Computed values

Q: What does HSE06 hybrid DFT give for tetragonal Mo2Ti3 (I4/mmm)?
A: The volume is 16.2 Å³/atom.

Task: estimate the MS-PBEl result for orthorhombic Cu3S2SbTe2 (Cmm2).
Answer: density of states within about 0.2 eV of the Fermi level 0.258 states/eV per atom

Q: What does r2SCAN+D3(BJ) give for monoclinic AsAuSe (Cm)?
A: The mean distance from the Se site to its 7 nearest neighbours is 2.929 Å.

Q: What does r2SCAN meta-GGA give for Mn2GaC (P63/mmc) (on the lattice of Mo2GaC)?
A: The mean distance to the nearest neighbour is 2.253 Å and the mean distance from the Mn site to its 3 nearest neighbours is 2.064 Å.